Simulation summary

| Formula | System | Functional | Remark | Result |
|---|---|---|---|---|
| bare Cu(111) | reaction [C4H7O2]* + HfCp(NMe2)3 → NMe2* + [C4H7O2]Hf(C5H5)(NMe2)2* (HfCp(NMe2)3 = (cyclopentadienyl)tris(dimethylamido)hafnium) at a full inhibitor layer of butanoic acid (bound by nPrCOOH → C4H7O2* + ½ H2; 6.1 per nm²), 1.48 nm² cell | r²SCAN+rVV10 | not checked against measurements; a surface atom is drawn up, over an unknown barrier; from a constrained structure, not a true saddle | apparent barrier (transition state vs. separated reactants) 5.43 eV; E$_{TS}$ − E$_{IS}$, with the adsorbed state as initial state (IS) 5.97 eV |
| bare (0001) face of ruthenium | reaction [C6H5O]* + Hf(NMe2)4 → NMe2* + [C6H5O]Hf(NMe2)3* (Hf(NMe2)4 = tetrakis(dimethylamido)hafnium) at a full inhibitor layer of phenol (bound by phenol → C6H5O* + ½ H2; 2.5 per nm²), less one molecule per cell,, A = 1.57 nm², P = 10 Pa | transition-state theory on rev-vdW-DF2//r²SCAN+rVV10 | not checked against measurements; an unconfirmed saddle; with estimated vibrations | log10[k(250 °C)/s⁻¹] for the adsorbed precursor state reacting 0.8 |